Hf7CaSrO16 [R3, rhombohedral] / r2SCAN meta-GGA / V/N 12.4 Å³ per atom
GaCo2Ge2(0001) surface [P-3m1, trigonal], spin-unpolarized / r2SCAN meta-GGA / γ_surf 1.17 J/m²
eta-Hf3N2 [R-3m], compare: mixture / DFT-LDA / volume in the local-density approximation 13.29 Å³ per atom / E_form calculated within the LDA -1.744 eV/atom
Sn16In31ZrS16 [P2, monoclinic] / r²SCAN+rVV10 / V/N 30.4 Å³ per atom
Pt3La2Si [R-3m, rhombohedral] / r2SCAN meta-GGA / magnetic moment 0.00 μB per atom
rubidium zirconate [Pnma, orthorhombic] / r²SCAN+rVV10 / volumetric mass density 4.46 g/cm³ / energy above the lowest-energy combination of other phases -46 meV per atom / cohesive energy (E_coh) 5.39 eV/atom
CuNa2P [Cmcm, orthorhombic] / the study of doping limits (r²SCAN+rVV10, against HSE06's band edges) / EC − EF at the n-type doping limit -0.66 eV / p-type pinning energy relative to the VBM -0.91 eV / lower of the n-type and p-type doping limits -0.91 eV
Fe2USiC [Cmcm, orthorhombic] / r2SCAN meta-GGA / V/N 13.6 Å³ per atom